We ran r2SCAN+rVV10 on BF3 adsorbed on hydroxylated monoclinic HfO2(-111), with 2.3 terminal OH and 2.3 bridging OH per nm² (coverage 0.76 per nm², intact) and found that its shortest bond from adsorbate F to surface Hf is 2.28 Å, its shortest bond from adsorbate B to surface O is 1.45 Å and its largest change in d(B–F) from the free to the adsorbed molecule is 0.144 Å.